{"formula": "HfZr₄C₄N", "sg": "I4/mmm", "xc": "PBEsol", "V/N [Å3/atom]": 12.5}
{"formula": "PtNi₂CuAl₄", "sg": "P4mm", "xc": "HSE06", "bulk modulus B [GPa]": 160}
{"formula": "FeSi-type CrGe", "case": "spins tetrahedral", "xc": "HSE06", "remark": "doubtful: it includes the strain energy of another functional's geometry", "E − E(FM start) [meV per Cr atom]": -32.96}
{"formula": "CoPtCu₅", "sg": "R3m", "case": "+1.2% biaxial strain in the (0001) plane", "xc": "PBEsol", "magnetization M [μB per atom]": 0.22}
{"formula": "AuTlI4", "sg": "C2/m", "xc": "PBE0", "calculated lowest direct band-gap energy E_dir [eV]": 1.829}
{"formula": "C₄H₉NO₂Se", "sg": "P-1", "case": "+1% uniaxial strain along [010]", "xc": "r2SCAN+D3(BJ)", "remark": "doubtful", "directionally averaged hole effective mass (harmonic mean) [m_0]": 2.656}
{"formula": "PdAgZnTl", "sg": "F-43m", "xc": "optB88-vdW", "near-Fermi-level density of states (DOS, window half-width ≈ 0.2 eV) [states/eV per atom]": 0.309, "Fermi-surface average of vF [10⁵ m/s]": 10.35}
{"formula": "Ta₂MoGe₂Si₄", "sg": "C222", "xc": "PET-OMat-S (machine-learned potential)", "remark": "without LO-TO splitting", "maximum zone-center phonon frequency (no LO-TO splitting) [cm-1]": 394}
{"formula": "Ti₂V₂C₃", "sg": "R3m", "xc": "LAK", "near-Fermi-level density of states (DOS, window half-width ≈ 0.2 eV) [states/eV per atom]": 0.384}
{"formula": "V2FeNi3", "sg": "P4/mmm", "xc": "LDA+SOC", "magnetization M [μB per atom]": 0.48}
{"formula": "LaCoSn6", "sg": "P4/mmm", "case": "at 1.5 GPa", "xc": "r2SCAN+rVV10", "V/N [Å3/atom]": 25.3}
{"formula": "Hf2TiCrN4", "sg": "Pmm2", "case": "-1.6% biaxial strain in the (100) plane", "xc": "LDA", "near-Fermi-level density of states (DOS, window half-width ≈ 0.2 eV) [states/eV per atom]": 0.405, "spin polarisation near the Fermi level [%]": 3.53, "largest local magnetic moment (spin contribution) [Bohr magnetons]": 1.654}
{"formula": "BeCu₂SiTeSe₃", "sg": "Pm", "xc": "PET-OMat-S (machine-learned potential)", "polycrystalline shear wave velocity [km s⁻¹]": 1.978, "Debye temperature from elastic constants [K]": 236.8}
{"formula": "Cu2SnO4", "sg": "C2/m", "xc": "PBEsol", "near-Fermi-level density of states (DOS, window half-width ≈ 0.2 eV) [states/eV per atom]": 0.404, "spin polarisation near the Fermi level [%]": -97.42, "largest local magnetic moment (spin contribution) [Bohr magnetons]": 0.579}
{"formula": "1T-Nb₂CS₂", "case": "+2.25% shear strain between [1-100] and [0001]", "xc": "r2SCAN", "near-Fermi-level density of states (DOS, window half-width ≈ 0.2 eV) [states/eV per atom]": 0.288}
{"formula": "CdHg₂Zn₂S₅", "sg": "R3m", "case": "at 4 GPa", "xc": "Stillinger-Weber (force field)", "V/N [Å3/atom]": 21.8}